When Te on a lattice site in diamond-cubic germanium is calculated with DD-RSH-CAM, the d<sub>min</sub>(Te–Ge), q = +1 is 2.68 Å, the off-center displacement of Te (charge state +1) is 0.04 Å, the d<sub>min</sub>(Te–Ge), q = 0 is 2.68 Å and the off-center displacement of Te (charge state 0) is 0.45 Å.